Simulation summary

Crystal & Space group & Case & Method & Remark & Result \\
\hline
inward diffusion of F at the Co/Si-terminated CoSi2(110) surface & - & 1.2 F atoms/nm², from its most stable site on the surface to that up to 2.15 Å deep & r2SCAN+rVV10 on rescaled rev-vdW-DF2 geometries & not checked against measurements & ZPE-uncorrected overall barrier 4.56 eV \\
Zn7MgSe8 & F-43m & antimony atom occupying a zinc lattice site, ordered compound, not a random alloy, Wyckoff site 4b, 4 × Se at d_avg = 2.47 Å & r2SCAN with HSE06 band edges & such peaks were too low in GaN & photoluminescence peak energy for radiative recombination of a valence-band hole with the defect in charge state 0 1.35 eV \\
reaction of HCl with Al(OH)2(H2O)–OAl(OH)2(H2O) (model compound for Al2O3) that cleaves the Al–O linkage in aqueous solution & - & microsolvated by 3 additional H2O, c(preassociated etchant) = 1 mol/L, entering ligand first adds to the metal center & r2SCAN-D4/SMD//B3LYP-D4 & this method missed its lab check; the change with temperature is unreliable; the vibrations don't confirm a saddle; the metal has fewer neighbors than in many solids, so may react far more easily than its film; the metal may hold too few waters; ωB97M-V's barriers on metals are below measured ones; forms with a further bridge, which can be much lower, were left out & decadic logarithm of the Eyring–Polanyi rate per bond in s⁻¹ at 80 °C with the pre-formed etchant complex at 1 mol dm⁻³ 4.9 \\
reconstructed hydroxylated hexagonal La2O3(0001) with OH groups after adsorption of 3.3 HCl/nm² & - & simulation cell with a 1.20 nm² cross-section parallel to the surface & r2SCAN+rVV10 & a rebuilt layer, which a real surface needn't reach & mean net atomic charge (Bader) before modification, surface La that gains 1 added Cl neighbours 2.15 e; mean Bader charge of surface La bonded to 1 added Cl, after modification 2.14 e; mean interatomic distance, prior to modification, along the La–O back bonds that stay intact, for surface La binding 1 added Cl 2.533 Å; post-modification average La–O back-bond distance (unbroken bonds) at surface La sites with 1 added Cl 2.536 Å \\
second TS in the aqueous Hf-O bond-breaking reaction between H3PO4 and the Hf(OH)3-OHf(OH)3 cluster model of HfO2 & - & 2 further explicit waters, etchant at 1 mol/L, a path on which the metal first binds the new group; at this point: H transfer & B3LYP-D4/C-PCM & - & d(Hf–O) for the bond to the leaving group 2.017 Å; unsigned wavenumber of the imaginary mode 572 cm^-1 \\
amorphous In-Ga-Zn-O (In:Ga:Zn = 1:2:1) & - & O atom (neighbours Ga at 1.85 Å (which has 4 O), In at 2.10 Å (6 O), In at 2.11 Å (6 O)), quenched, defect-free, sample ID 6, 1 eV broadening applied, energy calibrant: measured ZnO peak & r2SCAN with a full core hole & not checked against measurements; a learned potential made the glass & σ_peak (O K-edge absorption, 1st of 2 peaks) 1.08 Mb; peak absorption cross section at the oxygen K edge (2nd peak out of 2) 0.72 Mb \\
bare InAs(110) & - & etch step CF3I(g) → CF3 (on 1 In) + I (on 1 As) (CF3I breaking its C-I bond), 1.57 nm² cell & transition-state theory on RPBE//r2SCAN+rVV10 & not checked against measurements & log10(rate/s⁻¹) per free site, from the gas at 1 Torr and 25 °C -15.9; log10(rate/s⁻¹) per free site, from the gas at 1 Torr and 250 °C -8.4; log10(rate/s⁻¹) per free site, from the gas at 1 Torr and 600 °C -4.2 \\
gas-phase dissociation Co(CO)(NO)(thf)⁺ → Co(CO)(NO) + THF⁺ & - & thf: tetrahydrofuran & ωB97M-V//ωB97X-D3(BJ) & not checked against measurements; spin-contaminated & E_diss at 0 K 3.94 eV \\
O dangling bond (backed by one Si) near the interface of SiO2 on the polar faces of 4H-SiC & - & 3.3 Å into the amorphous SiO2 from interface 1, the Si face, (0001), of 4H-SiC against SiO2, total charge +1, reaction: O-H + H in a bond of the channel → bare O + H2 & HISS & one path at one site in one model; the bonds that change differ from those named; an end point may not be fully relaxed; the path dips below its start; not checked against measurements & reactant-state energy relative to the isolated neutral dangling bond, a gas-phase H2 molecule and a hole at the top of the 4H-SiC valence band -3.70 eV \\
fluorinated wurtzite-phase ZnO(10-10) carrying 11.9 F/nm² & - & B atom (in BCl2; bonded to 2 Cl, and to O of the surface) of reacted BCl3 (split into BCl2 (on O) and Cl (on Zn)), coverage 0.75 × 10¹⁴ cm⁻² & r2SCAN ΔSCF on r2SCAN+rVV10 geometries & its lab check passed, but had no case like this; the surface is metastable, as it has a lower form; other products may be lower & B 1s core ionization energy (relative to the vacuum level of the surface with no adsorbate, calibrated using one experimental peak) 199.52 eV \\
the reaction SiH2I2* → SiH2I* + I* on Ni/Si-terminated NiSi(111) precovered with 7.8 Ni per nm² & - & 1.16 nm² cell & optB88-vdW//rev-vdW-DF2 & not checked against measurements; the surface itself rearranges; an adsorbate has partly split; an adsorbed state may be short-lived; it may split as it lands; a bond is so stretched that an adsorbate may be little more than its pieces & reaction energy with each species adsorbed separately -0.35 eV \\
bare (0001) face of beta-Si3N4 & - & N atom (in C10H29N5Ta; bonded to 2 C and Ta; N-C 1.45 to 1.46 Å, N-Ta 1.99 Å) of reacted Ta(NMe2)5 (split into C8H23N4Ta (on N and Si), H (on N) and C2H6N (on Si)), coverage 0.67 × 10¹⁴ cm⁻² & HSE06 ΔSCF on r2SCAN+rVV10 geometries & not checked against measurements; the surface is metastable, as it has a lower form; other products may be lower & ΔBE(N 1s) referenced to N with 2 C neighbors and one Ta neighbor in gaseous Ta(NMe2)5, 5-atom average 1.55 eV \\
aqueous [Ce(C2H5O7P2)(OH)(H2O)4] complex & - & dodecahedral, singlet, ligand bound by 3 phosphoryl O, protonated at alcohol O and phosphoryl O; ligand, in any protonation state: 1-hydroxyethane-1,1-diphosphonate & ωB97M-V/SMD//B3LYP-D4 with no outer waters & - & lowest Ce–O(P) Wiberg bond order 0.55; highest Ce–phosphoryl O Wiberg bond index to the ligand 0.68; WBI of the Ce–O(hydroxide) bond 1.21; WBI_min(Ce–OH2) 0.33; maximum Ce–OH₂ Wiberg bond index 0.35 \\
As dangling bond, one As, one Ga and one In backbond, near the Al2O3/In0.5Ga0.5As(001) interface with As-terminated In0.5Ga0.5As & - & 1.4 Å into the In0.5Ga0.5As from interface 2, the lower As-terminated (001) face of In0.5Ga0.5As against Al2O3, total charge 0, reaction: As-H → H in one of that atom's back bonds & HISS & one path at one site in one model; the bonds that change differ from those named; not checked against measurements & energy of the transition state relative to the final state 1.67 eV \\
MoN & Pnma & interstitial S, another low site, S takes a site of N and pushes that atom out, S next to 6 Mo and 7 N, host N displaced off the lattice sites, 0.08 Å from the nearest ideal N site & PBEsol on rescaled r2SCAN geometries & not checked against measurements; the small cell strains the interstitial, raising its energy & ΔE without ZPE vs. the lowest-energy r2SCAN site (S next to 6 Mo and 7 N, host N off-lattice) 0.42 eV \\
reaction of the HF2⁻ anion with Si(OSiH3)F2–OSiH3 (model compound for SiO2) that cleaves the Si–O linkage in water & - & no further explicit solvent waters, etchant at 1 M, associative pathway & ωB97M-V/C-PCM//B3LYP-D4 & this method missed its lab check; with so few waters the separated reactants lie too high, so the etchant seems too reactive & ΔG(TS3, Si–O cleavage) vs. separated reactants at 25 °C -4.3 kJ mol⁻¹; Gibbs free energy of the product complex relative to the separated reactants at 25 °C -25.3 kJ mol⁻¹ \\
ZrHfO4 & Pc & complex of a carbon atom occupying an oxygen lattice site and a silicon atom occupying a hafnium lattice site, polar orthorhombic phase, Hf and Zr in alternate (001) planes, charge +2, at a 4-fold site of O, C1 symmetry, local vibrational mode: the 3rd highest of 3, shared by the defect's Si and C & DFT-r2SCAN & its lab check passed, but had no case like this; may lie within the host's longitudinal optical band & ν_harm 816 cm^-1; vibrational frequency in the harmonic approximation with the defect's C labelled as ¹³C rather than ¹²C 801 cm^-1; harmonic frequency with the defect's ²⁸Si replaced by ³⁰Si 813 cm^-1; ω_harm (¹⁶O→¹⁸O, one O at 1.44 Å from defect C) 803 cm^-1 \\
monoclinic HfO2 & P2_1/c & complex of a carbon atom occupying an oxygen lattice site and an yttrium atom occupying a hafnium lattice site, charge 0, spin 1/2, on the O site with 3 Hf at a mean 2.08 Å, about C1 symmetry, nucleus: Hf with 7 O at 2.05 to 2.22 Å, 3.09 Å from the atom with the most spin & DFT-HSE06 & - & atomic spin population (Voronoi partitioning) 0.007 electrons; d contribution to the site's PAW-sphere spin magnetisation 0.005 electrons \\
SiC & F-43m & uniaxial tension along [100] superimposed on a constant hydrostatic pressure of 4 GPa, other stress components relaxed, stress and strain relative to the hydrostatic state & RPBE & - & true stress at 30% elongation 90.8 GPa; true stress at 32.5% elongation 92.5 GPa; true stress at 35% elongation 92.1 GPa; true stress at 37.5% elongation 90.2 GPa \\
Al3Cu2 & P-3m1 & free-standing 0.82 nm thick (11-20) film, 4-atomic-layer film with current flowing along [1-100] at 300 K & PBEsol on rescaled r2SCAN geometries & not checked against measurements & ballistic conductance per unit width at E − E_F = -0.2 eV 6.51 G₀/nm; ballistic conductance per unit width at E − E_F = -0.1 eV 6.18 G₀/nm; ballistic conductance per unit width at E − E_F = +0.1 eV 6.91 G₀/nm; ballistic conductance per unit width at E − E_F = +0.2 eV 7.02 G₀/nm \\
Nb/InSe monolayer with one upper-face Se monovacancy (one Nb atom, no substrate) & - & - & HSE06+rVV10 on r2SCAN+rVV10 geometries & not checked against measurements; the highest hop lies on one face, not in the crossing; assumes that the spin changes freely & permeation barrier across the sheet, referenced to the lowest-energy site 2.08 eV \\
Si0.5Ge0.5(100)-2×1:H (one per dimer atom) after H→F exchange at 4.9 per nm² & - & recoil ejection of Ge from the surface, kick along the outward normal to the Ge atom, which has 2 Ge-Si and 1 Ge-Ge bonds to the surface and lies 2.62 Å below the highest atom, 1.22 nm² cell at 0 K, one trajectory after a recoil of 7.486 eV & r2SCAN molecular dynamics & - & normal kinetic energy of the Ge atom at 11.8 fs 6.81 eV; normal kinetic energy of the Ge atom at 23.8 fs 5.38 eV; normal kinetic energy of the Ge atom at 38.8 fs 3.65 eV; normal kinetic energy of the Ge atom at 56.8 fs 2.34 eV; normal kinetic energy of the Ge atom at 79.3 fs 1.56 eV; normal kinetic energy of the Ge atom at 104.8 fs 1.15 eV \\
Ge(111) terminated with one H per outermost Ge atom & - & etch step (*Ge)3GeBr + H2O(g) → (*Ge)2GeBr(OH) + *GeH (H2O breaking the Ge-Ge back bond), simulation cell with a 1.25 nm² cross-section parallel to the surface & transition-state theory on rev-vdW-DF2//r2SCAN+rVV10 & r2SCAN+rVV10 missed its lab check on barriers & log10(rate/s⁻¹) per free site, from the gas at 1 Torr and 25 °C -30.4; log10(rate/s⁻¹) per free site, from the gas at 1 Torr and 250 °C -16.4; log10(rate/s⁻¹) per free site, from the gas at 1 Torr and 600 °C -8.7; log10 of the rate coefficient in s⁻¹ for crossing the activation barrier from the adsorbed state, 25 °C -24.4; log10 of the rate coefficient in s⁻¹ for crossing the activation barrier from the adsorbed state, 250 °C -9.4 \\
amorphous In-Ga oxide (In:Ga = 1:2) & - & O atom (neighbours Ga at 1.84 Å (which has 4 O), Ga at 1.91 Å (4 O), Ga at 1.94 Å (3 O); 2.43 Å from the defect) at an O vacancy (charge 0; the missing O was bonded to 2 In and 1 Ga; nearest metals Ga at 1.4 Å, In at 2.1 Å, In at 2.5 Å, Ga at 2.9 Å and Ga at 3.3 Å) & LAK on r2SCAN geometries & such values missed their lab check; a learned potential made the glass & ¹⁷O NMR quadrupolar coupling parameter C_Q 4.44 MHz; electric field gradient asymmetry parameter 0.35 \\
Zn/Zr co-doped rocksalt Al0.75Sc0.25N with 8.33% Zn and 8.33% Zr on the cation sites & - & fully relaxed, single Al28Sc12Zr4Zn4N48 SQS & r2SCAN+rVV10 & - & effective coordination of Zr atoms 5.9; average bond length of Zr 2.168 Å; effective coordination of N atoms 5.7; average bond length of N 2.108 Å \\
Ga2O3 with an amorphous structure & - & O atom (bonded to 3 Ga; 2.43 Å from the defect) at interstitial H (charge +1; as a hydroxyl; nearest metals Ga at 2.4 Å, Ga at 2.4 Å, Ga at 2.5 Å, Ga at 2.5 Å and Ga at 2.6 Å) & DFT-r2SCAN & not checked against measurements; a learned potential made the glass; without the cell's charged background, about 0.2 eV higher per unit of positive charge; with the core hole its sign may differ & O 1s binding energy shift in the initial-state approximation, relative to the O mean in the pristine film -0.04 eV; ΔE_B(O 1s, initial state) with respect to the same site in the defect-free cell 0.15 eV \\
(101)-oriented alpha-cristobalite SiO2 with 4.9 Q3 Si-OH surface sites per nm² & - & band of the Si-O stretch of OH bonded to Si (one mode per cell) at the reacting site after the step O-HfCl(OH)2* + H2O → O-Hf(OH)3* + HCl (earlier: HfCl4 binds at O-H and loses Cl as HCl, then H2O replaces the grafted group's Cl with OH, releasing HCl (twice)), cell covering 1.6 square nanometres & r2SCAN+rVV10 & not checked against measurements; the product may have lower forms & IR intensity per cell from the dynamic dipole normal to the surface 58 km/mol \\
zinc-blende GaAs & F-43m & Si on Ga's site next to Zn on Ga's site, charge 0, atom: As with 1 Si at 2.37 Å, 2 Ga at 2.47 Å and 1 Zn at 2.48 Å, 2.4 Å from the defect & HSE06 ΔSCF on r2SCAN geometries & such values missed their lab check; one k-point can split like atoms by about 0.3 eV & ΔBE(As 3d) vs. defect-free bulk 0.09 eV \\
baddeleyite (ZrO2) & - & nitrogen interstitial, spin state with total moment 1 μB for defect charge +4 and 0 μB for defect charge +3, metastable form of the defect at charge +3 & HISS & one charge is never the lowest (negative U); such values missed their lab check & relaxation energy in charge state +4, from the equilibrium geometry of charge state +3 1.78 eV; HR factor, q = +4, starting at the q = +3 geometry 34; effective phonon frequency ħΩ for charge state +4 in the +4/+3 configuration coordinate diagram 50 meV; relaxation energy in charge state +3, from the equilibrium geometry of charge state +4 1.98 eV; HR factor, q = +3, starting at the q = +4 geometry 33; effective phonon frequency ħΩ for charge state +3 in the +4/+3 configuration coordinate diagram 57 meV \\
gaseous Ni(CO)(PF3) & - & name: carbonyl(trifluorophosphine)nickel & CCSD(T)//ωB97X-D3(BJ) & not checked against measurements; spin-contaminated & adiabatic electron affinity (EA_a) 0.63 eV; VDE (anion) 0.93 eV \\
nickel segregated at the Ru(0001)∥TiN(001) coincidence interface & - & one solute per 1.01 nm² of interface, lattice-matched at 16:11 surface cells with a 4.3° twist, mismatch strain of 3.1% and -0.2% taken up by TiN & DFT-PBEsol & the same calculation in r2SCAN missed its lab check; an idealized interface, with no sites tried inside the TiN & ΔW_sep per solute atom (Rice-Wang), solute on the TiN fracture surface, negative for embrittlement 2.96 eV \\
amorphous In-Ga oxide (In:Ga = 2:1) & - & O atom (bonded to 2 In and 2 Ga; 2.55 Å from the defect) at an O vacancy holding one H (charge -1; as H on metal; the missing O was bonded to 2 In and 1 Ga; nearest metals Ga at 1.9 Å, In at 2.1 Å, In at 2.3 Å, In at 3.2 Å and Ga at 3.3 Å) & DFT-r2SCAN & such values missed their lab check; a learned potential made the glass; metals trap two of the electrons, and in HSE06 such forms are almost never as stable as charge +1 & ¹⁷O NMR quadrupolar coupling parameter C_Q -3.26 MHz; electric field gradient asymmetry parameter 0.49 \\